First-principles data

## Ga5AlN3As3 (P31m), (10-10) surface, 5.3 Å film
r2SCAN+SOC results
ionization potential (IP): 5.29 eV

## L21 MnCu₂In, (110) facet, 4.3 Å slab
AM05 results
surface energy: 1.53 J/m^2

## Rb₂TlInI₄ (P2/m, monoclinic), I-site Te (next to 2 In, 3 Rb and 1 Tl), 1/16 substitution
PET-OMat-S (machine-learned potential) results
substitutional energy: 1.55 eV

## In₃Al₂N₃P₂ (Cm, monoclinic), In-site Pb (site 2 of 3), 1/9 substitution
r²SCAN results
substitutional energy: 2.05 eV

## AuGa, film, in (101̄0) orientation,, approximately 10 Å thick, with In on the outermost Ga sites
r²SCAN results
density of electronic states g(E) within roughly 0.2 eV on either side of the Fermi level: 0.384 states/eV per atom

## Y₂ScGe₂ (P4/mbm, tetragonal), (100) facet, 14.5 Å slab
r²SCAN results
surface energy: 1.55 J/m^2

## Ga6AlAsSb6 (Imm2)
r²SCAN results
a-axis lattice constant: 4.295 Å
b-axis lattice constant: 30.04 Å
c: 6.061 Å

## TaW₂Mo (P4/mmm, tetragonal), Ta-site Hf, 1/8 substitution
HSE results
substitutional energy: 0.73 eV

## Zr3NbSe8 (R-3m)
LDA results
computed band-gap energy: 0.00 eV

## Co₄Ag₅Cu₃ (P3m1, trigonal)
HSEsol results
density of electronic states g(E) within roughly 0.4 eV on either side of the Fermi level: 0.299 states/eV per atom
near-EF spin polarization: -25.85 %
largest atomic spin magnetic moment: 2.267 μB

## ErMn₂Si₂ (I4/mmm, tetragonal)
r2SCAN+SOC results
total magnetic moment per atom: 1.41 μB per atom

## Ta₂CoAl₃ (R3̄m, rhombohedral), Ta-site Ti, 1/8 substitution
GGA-PBEsol results
substitutional energy: 0.01 eV